Relaxed structures from a DFT study of one impact of a neutral 50 eV Ar atom on AlN(0001), with NH2 on three in four of the top Al atoms and NH3 on the rest; incident along the normal, on a line that passes 0.88 Å from H 0.5 Å above the top and 0.77 Å from H 0.3 Å above the top

They can include metastable forms, forms that only their symmetry keeps from distorting, and reference structures, such as a clean host or a free molecule. Many lattices were held, and may come from another functional. Learned potentials proposed many of the starting structures, and made any amorphous part.

A slab after an impact (48 Al, 36 H and 60 N atoms), relaxed in r2SCAN with the first 33 atoms held:
144
Lattice="-5.3759 9.3113 0 -10.7517 0 0 0 0 25.5" pbc="T T F"
H -8.965 0.009 2
H -11.637 1.552 2
H -8.965 3.095 2
H -3.589 3.113 2
H -6.262 4.656 2
H -8.965 6.216 2
H -3.589 6.199 2
H -11.637 7.759 2
H -8.965 9.303 2
N -3.583 0.002 3.022
N -6.272 1.552 3.023
N -0.898 1.552 3.022
N -8.959 3.105 3.022
N -3.583 3.103 3.022
N -11.648 4.656 3.023
N -6.274 4.656 3.022
N -14.335 6.209 3.023
N -8.959 6.206 3.022
N -11.649 7.759 3.023
N -6.272 7.759 3.023
N -14.335 9.31 3.023
Al -7.131 0.063 3.587
Al -9.856 1.552 3.617
Al -4.553 1.552 3.587
Al -7.132 3.041 3.587
Al -12.507 3.167 3.587
Al -9.929 4.656 3.587
Al -4.48 4.656 3.617
Al -12.507 6.144 3.587
Al -7.131 6.271 3.587
Al -9.855 7.76 3.617
Al -4.553 7.759 3.587
Al -7.131 9.248 3.587
N -1.805 0.013 5.468
N -9.853 1.548 5.482
N -4.46 1.55 5.487
N -7.171 3.108 5.488
N -1.808 3.109 5.47
N -9.844 4.65 5.486
N -4.484 4.656 5.48
N -12.549 6.218 5.477
N -7.185 6.176 5.466
N -15.22 7.76 5.482
N -9.843 7.761 5.48
N -12.534 9.299 5.483
Al -6.296 7.747 6.029
Al -3.571 0.011 6.141
Al -6.257 1.555 6.079
Al -0.922 1.563 6.074
Al -8.95 3.109 6.118
Al -3.583 3.098 6.112
Al -11.647 4.659 6.08
Al -6.283 4.651 6.118
Al -14.328 6.213 6.105
Al -8.959 6.196 6.112
Al -11.641 7.748 6.096
Al -14.315 9.299 6.1
N -0.943 1.612 7.92
N -6.348 7.702 7.894
N -3.56 0.009 8.036
N -6.238 1.558 7.996
N -8.957 3.086 8.006
N -3.593 3.119 7.998
N -6.276 4.644 8.011
N -11.646 4.672 7.986
N -8.979 6.202 7.996
N -3.589 6.21 7.982
N -11.613 7.738 7.968
N -14.262 9.297 7.983
Al -4.591 7.738 8.517
Al -12.468 9.299 8.519
Al -1.699 0.006 8.63
Al -9.937 1.542 8.561
Al -4.457 1.565 8.645
Al -12.552 3.125 8.572
Al -7.158 3.083 8.635
Al -9.85 4.648 8.608
Al -4.478 4.666 8.618
Al -12.546 6.221 8.619
Al -7.198 6.194 8.586
Al -9.843 7.764 8.636
H -10.694 -0.001 9.24
N -12.79 9.017 10.342
Al -14.606 9.249 10.354
N -1.844 0.013 10.54
N -9.825 1.645 10.526
N -12.506 3.09 10.458
N -7.118 3.157 10.537
N -9.813 4.66 10.503
N -4.451 4.658 10.507
N -12.525 6.151 10.519
N -7.204 6.232 10.479
N -4.563 7.59 10.467
N -9.895 7.777 10.534
N -4.444 1.619 10.556
Al -11.6 4.618 11.016
Al -11.637 1.552 11.114
Al -3.501 3.153 11.113
Al -6.244 4.746 11.085
Al -14.301 6.189 11.145
Al -8.966 6.231 11.138
Al -6.321 7.762 11.052
Al -3.624 0.016 11.151
Al -8.902 3.129 11.159
Al -11.654 7.695 11.222
Al -6.071 1.896 11.401
N -6.882 0.286 11.592
H -7.565 0.155 12.344
N -11.525 4.556 12.946
N -6.164 4.786 12.947
N -3.683 0.044 13.033
N -11.514 1.44 12.972
N -8.971 3.088 13.026
N -3.419 3.227 12.973
N -8.752 6.296 12.972
N -14.333 6.368 13
N -6.106 7.96 12.971
N -11.558 7.331 13.103
H -10.69 4.026 13.242
H -5.292 4.346 13.234
H -6.145 9.003 13.178
H -10.656 1.898 13.287
H -12.368 4.064 13.272
H -11.493 5.566 13.267
H -5.184 7.602 13.258
H -8.972 8.373 13.331
H -2.852 0.483 13.431
H -5.026 1.026 13.424
N -5.82 1.766 13.379
H -6.899 4.23 13.379
H -7.922 5.871 13.377
H -1.506 1.926 13.469
H -8.71 3.924 13.545
H -3.491 4.111 13.467
H -4.391 5.978 13.481
H -6.835 7.465 13.489
H -10.844 7.937 13.509
H -8.666 2.277 13.557
H -3.436 2.456 13.628
H -13.517 6.185 13.573
H -9.523 6.257 13.631
H -12.425 7.632 13.552
H -6.636 1.391 13.864
H -5.506 2.593 13.877
